Calculated properties

compound & system & functional & remark & result \\
\hline
m-HfO2(-111) bearing 2.3 nm⁻² terminal and 2.3 nm⁻² bridging OH, then with Cl substituted for OH at 3.1 nm⁻² & recoil ejection of HfCl from the surface, E_kick = 24.47 eV away from the surface along its normal, on HfCl as a whole incl. bridging ligands, single run, 6 Hf-O, 1 Hf-Cl and 1 Cl-Hf anchoring bonds, Hf 2.51 Å below the topmost atom, 1.31 nm² cell, 0 K, fragment tracked as kicked atoms with attached ligands, dissociated ones removed & r2SCAN molecular dynamics & - & KE_⊥ of the departing fragment at 11.8 fs 22.44 eV; KE_⊥ of the departing fragment at 22.3 fs 19.86 eV; KE_⊥ of the departing fragment at 35.8 fs 16.93 eV; KE_⊥ of the departing fragment at 47.8 fs 14.68 eV; KE_⊥ of the departing fragment at 62.8 fs 12.54 eV; KE_⊥ of the departing fragment at 77.8 fs 10.66 eV \\
reconstructed a-InGaZnO4 surface with OH, where Br has displaced OH at 6.9 per square nanometre & recoil ejection of ZnBr from the surface, kick along the outward normal to the group ZnBr as a whole with ligands that it shared with its neighbours, which has 2 Zn-O, 1 Zn-Br, 1 Br-In and 1 Br-Zn bonds to the surface and whose Zn lies 1.66 Å below the highest atom, 1.16 nm² cell at 0 K, one trajectory after a recoil of 4.775 eV, the departing fragment being the kicked atoms with any ligands that hung on them, less any that have broken away & r2SCAN molecular dynamics & may be off, as the trajectory didn't conserve energy well; a learned potential made the glass & KE_⊥ of the departing fragment at 584.03 fs 0.47 eV; KE_⊥ of the departing fragment at 638.02 fs 0.65 eV \\
bare p(2×2) buckled-dimer (100) surface of germanium modified by adding 0.8 oxygen atoms per square nanometer & recoil ejection of Ge from the surface, kick along the outward normal to the Ge atom, which has 2 Ge-Ge and 1 Ge-O bonds to the surface and lies 0.07 Å below the highest atom, 1.28 nm² cell at 0 K, one trajectory after a recoil of 6.258 eV, the departing fragment being the kicked atoms with any ligands that hung on them, less any that have broken away & r2SCAN molecular dynamics & - & KE_⊥ of the departing fragment at 14.26 fs 5.49 eV; KE_⊥ of the departing fragment at 26.61 fs 4.17 eV; KE_⊥ of the departing fragment at 43.88 fs 2.49 eV; KE_⊥ of the departing fragment at 67.88 fs 1.25 eV; KE_⊥ of the departing fragment at 94.88 fs 1.01 eV; KE_⊥ of the departing fragment at 127.88 fs 1.19 eV \\
fluorinated anatase TiO2(101), with 5.2 terminal F and 5.2 bridging F per nm² & recoil ejection of TiF from the surface, one trajectory at a recoil energy of 24.8 eV, collective outward-normal kick to TiF including bridging ligands, 5 Ti-O and 1 F-Ti surface bonds, Ti 2.80 Å below the highest atom, 1.16 nm² cell, 0 K, departing species defined as the kicked atoms and any ligands hanging on them, excluding any that split off & r2SCAN molecular dynamics & - & KE_⊥ of the departing fragment at 6.46 fs 22.67 eV; KE_⊥ of the departing fragment at 13.24 fs 19.26 eV; KE_⊥ of the departing fragment at 20.48 fs 15.76 eV; KE_⊥ of the departing fragment at 27.1 fs 12.95 eV; KE_⊥ of the departing fragment at 35.97 fs 9.87 eV; KE_⊥ of the departing fragment at 46.32 fs 7.01 eV \\
amorphous Si2N2O with 1.7 NH2, 3.4 OH and 3.4 NH per nm² & recoil ejection of Si(OH) from the surface, kick along the outward normal to the group Si(OH) as a whole, which has 1 Si-O and 2 Si-N bonds to the surface and whose Si lies 2.26 Å below the highest atom, 1.18 nm² cell at 0 K, one trajectory after a recoil of 21.47 eV, the departing fragment being the kicked atoms with any ligands that hung on them, less any that have broken away & r2SCAN molecular dynamics & a learned potential made the glass & KE_⊥ of the departing fragment at 5.66 fs 18.79 eV; KE_⊥ of the departing fragment at 11.49 fs 14.27 eV; KE_⊥ of the departing fragment at 18.41 fs 9.61 eV; KE_⊥ of the departing fragment at 27.08 fs 6.36 eV; KE_⊥ of the departing fragment at 37.86 fs 4.00 eV; KE_⊥ of the departing fragment at 51.86 fs 2.82 eV \\
one-layer MoS2 bearing 11.5 added O atoms per nm² & recoil ejection of SO2 from the surface, single-trajectory MD, 2.747 eV recoil of the whole SO2 group along the outward surface normal, 2 S-O bonds to the surface, S 3.55 Å below the highest atom, 1.40 nm² cell, 0 K, departing fragment including ligands taken along by the kicked atoms and excluding any that broke off & r2SCAN molecular dynamics & may be off, as the trajectory didn't conserve energy well & KE_⊥ of the departing fragment at 377.03 fs 0.13 eV \\